Computed values

Compound & Space group & Functional & Average Ba Bader charge [e] & Average Pt Bader charge [e] & Average Au Bader charge [e] & Average Bi Bader charge [e] \\
\hline
BaPtAuBi2 & P21/m & r²SCAN+rVV10 & 1.32 & -1.09 & -0.66 & 0.21 \\